DFT results

orthorhombic Si2N2O in Cmc21, substitutional Mn on the Si site, lowest-energy configuration for each charge state / hybrid DFT (HSE06) (remark: the supercell may bias an open shell's anisotropy; not checked against measurements) / slope of defect formation energy vs. (001) biaxial tensile strain, charge state -2, Fermi level at VBM: -262 meV/% / rate of change of formation energy with axial tensile strain, stress applied along [100] only, charge -2, electron chemical potential at the valence band maximum: -147 meV/%
scission of surface-bound CHCC into surface-bound CH and C2 on the Al/Ir termination of IrAl(110) / RPBE//rev-vdW-DF2 (remark: not checked against measurements) / reaction energy E_rxn, non-interacting separate adsorbates: -0.27 eV
GaSb in F-43m, perfect screw dislocation, Burgers vector 1/2⟨110⟩, line along ⟨110⟩, core structure: glide set, reconstructed with a double period, dipole array with cores 21 Å apart / DFT (r2SCAN) (remark: the same calculation in HSE06 missed its lab check) / energy of the highest occupied state above the bulk valence band maximum, for a bulk band gap of 0.42 eV: 0.08 eV / lowest unoccupied level relative to the bulk VBM (bulk band gap 0.42 eV): 0.32 eV
clean Si(001)-2×1, with its top layer of Sb, reaction In (adatom) + Sb (top layer) → In (top layer) + Sb (adatom) (incorporation of an adatom), 2.36 nm² surface cell / r2SCAN+rVV10 / change in the cell's outward dipole (with In in the top layer, and the Sb atom that it displaced as an adatom nearby, from the slab with In as an adatom): -0.12 e Å
gas-phase reaction GaCl2(acac) → GaCl(acac) + Cl, acac: acetylacetonato / PBE0-D3(BJ) / initial-state Ga-Cl bond length for the ligand that is lost: 2.130 Å / summed Wiberg-Mayer bond order to the departing ligand: 0.93 / reciprocal of the compliance constant of the bond that breaks: 237 N/m / net charge on the dissociating ligand in the undissociated reactant from Bader analysis: -0.60 e / ΔE_elec for dissociation into unrelaxed fragments: 445 kJ/mol
MgO, substitutional C on the O site, charge +2, spin 1, about C2v symmetry, nucleus: O with 6 Mg at 2.08 to 2.14 Å, 3.27 Å from the atom with the most spin, mean of 4 alike / hybrid DFT (HSE06) (remark: this charge is never the stable one) / isotropic part of the ¹⁷O hyperfine tensor: -1.47 MHz / ¹⁷O anisotropic hfi parameter (A∥ − a)/2: -1.00 MHz / ¹⁷O quadrupolar coupling constant C_Q: -0.47 MHz / EFG asymmetry parameter η: 0.87 / integrated spin magnetization in the atom's Voronoi volume: 0.009 electrons / N_p↑ − N_p↓ in the atom's PAW sphere: 0.008 electrons
3C-SiC, substitutional Y on the C site, charge state +3, off-center Y, free-carrier scattering neglected, defect concentration 1×10²⁰ cm⁻³, 300 K, RTA / r2SCAN + T-matrix and Boltzmann transport (remark: this method missed its lab check on dopants that give free carriers; the defect's scattering is probably a little low; may not be converged in the phonon mesh) / phonon frequency f_50 at 50% of the accumulated κ_ph: 1.7 THz / phonon mean-free-path threshold below which 50% of heat conduction occurs: 2500 nm
amorphous In-Zn mixed oxide with a molar In-to-Zn ratio of 1:3, 10 non-hydroxyl O atoms (those within 4 Å of the defect) at interstitial H (charge -1; as a hydroxyl; nearest metals Zn at 2.3 Å, Zn at 2.4 Å, In at 2.7 Å, Zn at 2.7 Å and Zn at 2.8 Å) / DFT (r2SCAN) (remark: not checked against measurements; a learned potential made the glass; it may ionize in a larger cell; metals trap two of the electrons, and in HSE06 such forms are almost never as stable as charge +1; without the cell's charged background, about 0.2 eV higher per unit of positive charge) / mean initial-state ΔE_B(O 1s) relative to the same atoms with no defect: -0.18 eV
Ti5Si3 in P63/mcm, dissolved Cu, rich limits set by the pure elements or spontaneous vacancies, ignoring other compounds / PBEsol on r2SCAN geometries (remark: the same calculation in r2SCAN missed its lab check) / Q (V_Ti mechanism, equilibrium, Ti-rich, from the most stable site): 6.93 eV / Q (V_Ti mechanism, equilibrium, Si-rich, from the most stable site): 3.98 eV
amorphous Ga2O3 (a-Ga2O3), Ga atom (with a share of the trapped electrons; neighbours O at 1.90, 1.96 and 1.99 Å; nearest metal Ga at 2.49 Å; 1.62 Å from the defect) at an O vacancy (charge 0; the missing O was bonded to 3 Ga; nearest metals Ga at 1.6 Å, Ga at 1.6 Å, Ga at 3.0 Å, Ga at 3.1 Å and Ga at 3.8 Å) / DFT (r2SCAN) (remark: not checked against measurements; a learned potential made the glass; with the core hole its sign may differ) / initial-state contribution to the Ga 1s binding energy shift from the average over Ga atoms in the defect-free film: 0.31 eV / change in the atom's initial-state Ga 1s binding energy on introducing the defect: -0.08 eV
SiHF2(ads) → SiF2(ads) + H(ads) on Si-terminated tetragonal MoSi2(112) / harmonic transition-state theory on r2SCAN+rVV10//rev-vdW-DF2 (remark: the same calculation in rev-vdW-DF2 missed its lab check on barriers; no saddle, as the path falls straight to the products) / log10 of the rate constant of the forward reaction in s⁻¹ at 200 °C: 8.5 / log10 of the rate constant of the forward reaction in s⁻¹ at 300 °C: 9.1 / log10 of the rate constant of the forward reaction in s⁻¹ at 400 °C: 9.5 / base-10 logarithm of the per-site reverse rate constant in s⁻¹ at 300 °C and unit coverages: 7.0
amorphous In-Ga mixed oxide with a molar In-to-Ga ratio of 1:2, Ga atom (neighbours O at 1.79, 1.86, 1.86 and 1.89 Å; nearest metal Ga at 3.10 Å; 3.91 Å from the defect) at an O vacancy (charge +1; the missing O was bonded to 3 Ga; nearest metals Ga at 1.6 Å, Ga at 1.9 Å, Ga at 2.2 Å, In at 3.2 Å and Ga at 3.7 Å) / HSE06 on r2SCAN geometries (remark: a learned potential made the glass; this form is never the stable one in HSE06) / local s spin magnetization inside the PAW sphere: 0.004 electrons / n_p↑ − n_p↓ within the atomic PAW sphere: 0.004 electrons / d component of the site-projected spin magnetisation (PAW sphere): 0.001 electrons
rutile-type IrO2, Fuchs–Sondheimer p = 0, no grain-boundary scattering, averaged over orientations / PBEsol + a Boltzmann size-effect model (remark: not checked against measurements; its bulk resistivity comes from a calculation that missed its lab check) / ρ(295 K) of a square wire, w = h = 5 nm: 32.1 μΩ cm / ρ(295 K) of a square wire, w = h = 10 nm: 20.2 μΩ cm / ρ(295 K) of a square wire, w = h = 20 nm: 14.0 μΩ cm / ρ(295 K) of a square wire, w = h = 50 nm: 10.4 μΩ cm
Si, pair made of In on a lattice site and C at an interstitial site, charge 0, spin 1/2, about Cs symmetry, nucleus: Si with 1 C at 1.83 Å, 3 Si at 2.33 to 2.48 Å and 1 In at 2.74 Å, 1.83 Å from the atom with the most spin / DD-PBE0 on HSE06 geometries (remark: sensitive to the k-mesh; rough, as it's sensitive to the k-mesh; the isotropic part lacks core polarization) / isotropic ²⁹Si hyperfine parameter A_iso: 30.3 MHz / ²⁹Si anisotropic hyperfine parameter b (with A∥ = a + 2b): -0.80 MHz
a 2-atom Sn cluster on bare TiN(100), lowest form found, unreacted with the surface / DFT (PBEsol) (remark: the same calculation in r2SCAN+rVV10 missed its lab check) / cluster binding energy per atom vs. separated adatoms on the surface (positive = bound): 0.29 eV / energy cost of splitting off one atom as an isolated adatom: 0.58 eV
gas-phase reaction GaEt3(NH2Me) → GaEt3 + MeNH2 / PBE0-D3(BJ) (remark: this method missed its lab check) / enthalpy of bond dissociation at 298 K: 79.0 kJ/mol / reaction entropy change at 298 K, 1 bar: 164 J/(mol K)
Ruddlesden-Popper Ca3Ti2O7, stress-free, space group Cmc21, the ideal Ruddlesden-Popper cell's axes a ≤ b, single domain at 0 K and fixed strain / r2SCAN+rVV10 with its own Born charges and ε∞ (remark: this method missed its lab check; the cell is polar, so this may be a frozen ferroelectric's response) / zero-frequency relative permittivity along a: 89.7 / static dielectric constant along b: 89.7 / static permittivity parallel to the c axis: 24.9
the reaction Al(N(CH3)2)I* → AlI* + N(CH3)2* on Al-terminated θ-CuAl2(001) / optB88-vdW//rev-vdW-DF2 (remark: this method puts whole depositions too far uphill) / reaction energy E_rxn, non-interacting separate adsorbates: 0.73 eV
tetragonal rutile SnO2, V_O, defect charge q = 0, orientation-averaged / PBEsol (partly with r2SCAN force constants) + T-matrix and Boltzmann transport (remark: the same calculation in r2SCAN missed its lab check; a lower structure may have been missed; this charge state may not be the stable one) / κ_L at 300 K with 1 × 10¹⁷ defects/cm³: 38.3 W/m·K / κ_ph (T = 300 K, n_def = 1 × 10¹⁸ cm⁻³): 37.8 W/m·K / κ_L at 300 K with 1 × 10¹⁹ defects/cm³: 34.1 W/m·K / lattice thermal conductivity at 300 K for a defect concentration of 1 × 10²⁰ cm⁻³: 22.2 W/m·K / k_L (300 K, defect conc. 1e21 cm⁻³): 8.41 W/m·K
orthorhombic Pca2_1 Hf0.5Zr0.5O2 doped with Ge on 3.12% of the cation sites, with uncompensated vacancies on 3.12% of the O sites, at zero stress, single quasirandom Zr16Hf15GeO62 supercell without domain walls, tensor axes: 1 long axis, 3 along P (P = 0 in fluorite) / hybrid DFT (HSE06) (remark: not checked against measurements) / elastic stiffness constant C11: 336 GPa / elastic stiffness constant C22: 375 GPa / elastic stiffness constant C33: 367 GPa / elastic stiffness constant C23: 122 GPa / elastic stiffness constant C13: 98 GPa / elastic stiffness constant C12: 130 GPa
a-In–Ga–Zn–O with cation ratio In:Ga:Zn = 2:1:2, In atom (bonded to 6 O; 2.70 Å from the defect) at an O vacancy (charge +2; the missing O was bonded to 3 In and 1 Zn; nearest metals In at 2.1 Å, Zn at 2.1 Å, In at 2.3 Å, In at 2.7 Å and In at 3.3 Å) / DFT (r2SCAN) (remark: such values missed their lab check, which had only other elements; a learned potential made the glass) / ¹¹⁵In nuclear quadrupole coupling constant (C_Q): -256 MHz / EFG asymmetry parameter η: 0.86
hexagonal Os in P63/mmc, freestanding 1.16-nm-diameter nanowire oriented along the [10-10] direction, 36 atoms per unit cell / PBEsol on rescaled r2SCAN geometries (remark: functionals differ widely on its moments) / electronic density of states at the Fermi energy, N(E_F): 1.34 states/(eV atom)
rupture of the Si–N bond of Si(NHSiH3)3-NH2 (a molecular model of silicon nitride) by the OH⁻ anion together with the N(CH3)4⁺ cation in water, reactants plus 3 explicit H2O, preformed etchant complex conc. 1 M, associative mechanism / ωB97M-V/SMD//B3LYP-D4 (remark: this method missed its lab check) / Gibbs free energy of association of the separated reactants into the reactant complex at 25 °C: 22.1 kJ/mol / free energy of the Si–O bond-forming transition state TS1 relative to the isolated reactants at 25 °C: 49.2 kJ/mol / relative Gibbs energy of intermediate 1 (adduct, 25 °C, separated reactants = 0): 18.8 kJ/mol / Gibbs free energy of the second transition state (H transfer) relative to the separated reactants at 25 °C: 37.1 kJ/mol / second-intermediate free energy referenced to the free reactants (adduct, 25 °C): 5.4 kJ/mol / Gibbs energy ΔG of the Si–N bond-breaking transition state TS3 at 25 °C referenced to infinitely separated reactants: 6.0 kJ/mol
the gas-phase reaction cyclo[CH(SiCl3)CHCHCHCH] → cyclo[C(SiCl2)CHCHCHCH] + HCl / transition-state theory on ωB97M-V//PBE0-D3(BJ) with Lindemann falloff (remark: this method missed its lab check on main-group rates; the saddle lies below the separated products) / lg(k/s⁻¹) at 300 °C in 100 Pa of N2: -13.6